Simulation summary

LiBeCl3 (space group Cmc21) by PBE → mass per unit volume 1.84 g/cm^3, decomposition energy (negative if stable) 28 meV per atom, cohesive energy (E_coh) 3.53 eV/atom
NiScF6 (space group #148) by r²SCAN+U → mass per unit volume 3.48 g/cm^3, decomposition energy (negative if stable) 31 meV per atom
Ba2FeZrO6 (space group Fm-3m) by r²SCAN+U → mass per unit volume 6.34 g/cm^3, decomposition energy (negative if stable) 47 meV per atom, N(E_F) 0.14 per eV per atom
cesium silver antimony chloride double perovskite by r²SCAN+rVV10 → mass per unit volume 3.93 g/cm^3, decomposition energy (negative if stable) -14 meV per atom, cohesive energy (E_coh) 3.13 eV/atom
CdI2-type titanium ditelluride by r2SCAN → mass per unit volume 5.82 g/cm^3, decomposition energy (negative if stable) -36 meV per atom, cohesive energy (E_coh) 3.90 eV/atom, N(E_F) 0.39 per eV per atom; vs lab value: density 6.24 g/cm³, cohesive energy 3.84 eV per atom (heats of formation)
Li2ZnAl2S5 (space group #33) by r2SCAN → mass per unit volume 2.46 g/cm^3, decomposition energy (negative if stable) 25 meV per atom, cohesive energy (E_coh) 4.01 eV/atom
HfIr2Cu (space group #225) by r2SCAN → mass per unit volume 17.16 g/cm^3, decomposition energy (negative if stable) 166 meV per atom, cohesive energy (E_coh) 6.65 eV/atom, N(E_F) 0.68 per eV per atom
Mn2TeO6 (space group #14) by r²SCAN+U → mass per unit volume 5.71 g/cm^3, decomposition energy (negative if stable) 8 meV per atom; vs lab value: Mn2TeO6 (trirutile, P42/mnm): density 5.72 g/cm³ (powder, X-ray density)
RbAu3Se2 (space group P-3m1) by PBE → mass per unit volume 7.18 g/cm^3, decomposition energy (negative if stable) -40 meV per atom, cohesive energy (E_coh) 2.98 eV/atom
Ba2MnTiO6 (space group #160) by r²SCAN+U → mass per unit volume 5.99 g/cm^3, decomposition energy (negative if stable) -4 meV per atom
ScNi2Si (space group #194) by r2SCAN → mass per unit volume 5.81 g/cm^3, decomposition energy (negative if stable) 40 meV per atom, cohesive energy (E_coh) 5.25 eV/atom, N(E_F) 0.49 per eV per atom
Na3Sc4Ti2O8 (space group R-3m) by r2SCAN → mass per unit volume 3.96 g/cm^3, decomposition energy (negative if stable) 49 meV per atom, cohesive energy (E_coh) 5.93 eV/atom, N(E_F) 0.11 per eV per atom